DFT results

We ran r²SCAN on BiGa2Ca (space group No. 123) and found that its unscreened plasma energy of free electrons is 6.68 eV, its least unscreened plasma energy over polarisations is 6.39 eV, its lowest plasmon is 12.49 eV, its plasmonic quality −ε1/ε2 at 633 nm is 0.89, its sunlight absorbed by an opaque piece is 22 % and its daylight through a 10 nm film is 19 %.